PET-OMat-S (machine-learned potential) run on Zr2TiPt3GeSi2 (Imm2) finished: formation energy per atom = -1.0 eV per atom
LDA run on Ga4InP2As3 (R3m) (remark: doubtful: it includes the strain energy of another functional's geometry) finished: formation energy per atom = -0.3 eV per atom
SCAN+rVV10 run on In2AlGaSbAs3 (Cm) finished: formation energy per atom = -0.3 eV per atom
HSE06 run on Bi2Sr5O2 (P4/mmm) finished: formation energy per atom = -1.8 eV per atom